DFT results

Ni-site Pt in CsCl-type NiMn (site fraction 1/16) was studied in DFT-r2SCAN (remark: doubtful: it includes the strain energy of another functional's geometry), where its ΔE_sub equals -0.60 eV.

In-site Hg in zinc-blende InP (site fraction 1/16) was studied in PET-OMAD-S (machine-learned potential), where its ΔE_sub equals 1.07 eV.

Within PBE+D3(BJ), As-site Si (site 4 of 5) in InGa5PAs5 (space group P3m1, #156) (site fraction 1/15) (remark: doubtful: it includes the strain energy of another functional's geometry) is found to have a ΔE_sub of 1.14 eV.

Within PET-OMat-S+D3(BJ) (machine-learned potential), In-site Ge (next to 1 In and 3 Te) in In3GaTe2Se2 (space group P3m1, #156) (site fraction 1/12) is found to have a ΔE_sub of 0.73 eV.

Within DFT-PBE, In substituting for Sn (site 1 of 3) in Sn3Si5 (space group R3m) (1 in 12) is found to have a ΔE_sub of 0.48 eV.

Within DFT-PBEsol, Pb substituting for Ga in θ-CuGa2 (space group P4/mmm) (1 in 16) is found to have a ΔE_sub of 0.94 eV.

Within SevenNet-0 (machine-learned potential), As-site Sb in ordered GaP0.8As0.2 (space group I-4, #82) (site fraction 1/4) is found to have a ΔE_sub of 0.65 eV.

Within PBEsol+D3, As-site Si (site 2 of 3) in ordered GaAs0.75Sb0.25 (space group R3m, #160) (site fraction 1/12) (remark: doubtful: it includes the strain energy of another functional's geometry) is found to have a ΔE_sub of 1.09 eV.

Within PET-OMat-S (machine-learned potential), Pb substituting for Li in LiB4Ge (space group Pmmm) (1 in 4) is found to have a ΔE_sub of 2.67 eV.

Within PBE+D3(BJ), S-site P (site 1 of 4) in ordered W0.75Mo0.25S2 (space group Pmm2, #25) (site fraction 1/16) is found to have a ΔE_sub of 1.83 eV.

Within PBE+D3(BJ), S-site P (site 6 of 8) in NbWMo2S8 (space group P1, #1) (site fraction 1/16) is found to have a ΔE_sub of 1.94 eV.

S-site P (site 1 of 3) in ordered ZnS0.75Se0.25 (space group P3m1, #156) (site fraction 1/12) was studied in WC, where its ΔE_sub equals 2.47 eV.

Sb-site Pb in half-Heusler ScNiSb (site fraction 1/8) was studied in DFT (LDA) (remark: doubtful: it includes the strain energy of another functional's geometry), where its ΔE_sub equals 1.57 eV.

Ga-site Zn in AlScGaN3 (space group I4mm, #107) (site fraction 1/5) was studied in PET-MAD-S 1.6 (machine-learned potential), where its ΔE_sub equals 1.20 eV.

Within DFT-PBEsol, Al substituting for Zn in K4ZnAsP (space group R3m) (1 in 4) is found to have a ΔE_sub of 0.92 eV.

Within DFT-PBEsol, O-site P in pyrite-type HAlO2 (site fraction 1/16) is found to have a ΔE_sub of 9.01 eV.